When Cd4Zn2SeSTe4 (space group C2) is calculated with Stillinger-Weber (force field), the transverse speed of sound in a polycrystal is 2.029 km/s and the elastic Debye temperature is 218.8 K.
When W3GeSi5(010) (space group Cm) (9.1 Å film) is calculated with PBEsol, the work function is 4.46 eV.
We ran PBEsol on a sheet of BiSbTe3 and found that its calculated widest gap near the Fermi level is 0.741 eV and its calculated gap between filled and empty levels is 0.741 eV.
When Ti2HfCN2(110) (space group I4/mmm) (8.8 Å film) is calculated with PW91, the work function is 3.03 eV.
When the (110) surface of chalcopyrite CuInSe2 (space group I-42d) (4.2 Å film) is calculated with PBE, the electron affinity is 4.07 eV. Experimentally, CuInSe2 (chalcopyrite, I-42d) has an electron affinity of 4.58 eV (300 K).
We ran PBE on the (0001) surface of α-quartz GeO2 (space group P3221) (5.7 Å film) and found that its electron affinity is 5.96 eV.
When BaPd2PSb (space group P4mm) is calculated with MS2 (remark: doubtful), the density of states within about 0.4 eV of the Fermi level is 0.369 states/eV per atom.
We ran PBE on a neutral hydrogen interstitial in Ti6GaBSb (space group P-6) (27-atom cell) and found that its density of states within about 0.4 eV of the Fermi level is 0.711 states/eV per atom.
We ran RPBE on TaW(010) (space group Cmmm) (6.9 Å film) (remark: doubtful: it includes the strain energy of another functional's geometry) and found that its surface energy is 2.64 J/m².
When a neutral Al vacancy (6-fold site) in Ga2Al2GeO8 (space group Cm) (26-atom cell, from the pure elements) is calculated with RPBE (remark: doubtful: it includes the strain energy of another functional's geometry), the formation energy is 11.85 eV.
We ran LDA on a neutral aluminum antisite on the chlorine site in a sheet of AlCl3 (32-atom cell) (remark: doubtful) and found that its electron affinity is 3.58 eV.
We ran RPBE+D3 on a sheet of SnSSe (space group P3m1) (2 layers) and found that its electron affinity is 5.18 eV.
We ran PBE+D4 on GaB2As3(110) (space group Cmc2_1) (5.4 Å film) and found that its electron affinity is 4.35 eV.
We ran r2SCAN on a (001)-oriented film of W2MoSi6 (about 10 Å thick ({100} on the underlying tetragonal axes), with Ta for the outermost W) and found that its density of states within about 0.2 eV of the Fermi level is 0.422 states/eV per atom.
When tetragonal BaNi2As2(101) (space group I4/mmm) (11.6 Å film) is calculated with PBEsol, the surface energy is 0.77 J/m².
When an ultrathin sheet of CoSb2Te4 (space group R-3m) (2 layers) is calculated with optB88-vdW, the density of states within about 0.2 eV of the Fermi level is 0.507 states/eV per atom, the spin polarisation near the Fermi level is 44.39 % and the largest spin moment on one atom is 0.794 μB.
We ran PBEsol on Fe2O3(0001) (space group R-3c) (8.8 Å film) (remark: doubtful) and found that its largest spin moment on one atom is 2.947 μB.
When WMo3Se8 (space group Pmm2) is calculated with PBE+D3(BJ), the formation energy is -0.65 eV per atom.
We ran PBEsol on Cd2HgZnS2Se2 (space group Aem2) and found that its volume is 25.1 Å³ per atom.
We ran rigid-ion Morse (force field) on SnGe2O6 (space group C2) and found that its volume is 22.8 Å³ per atom.
We ran PBEsol on TiRh(11-20) (space group P-6m2) (5.7 Å film) and found that its work function is 4.02 eV.
We ran r2SCAN on Pb2CaWO6 (space group I4/m) and found that its mean electron effective mass is 0.85 electron masses.
We ran PW91 on an ultrathin sheet of NbWS4 and found that its work function is 6.00 eV.
We ran PBE on tellurium replacing chlorine in K4I3Cl (space group Pm-3m) (1 in 4) and found that its net spin moment of the cell is 1 μB and its largest spin moment on one atom is 0.416 μB.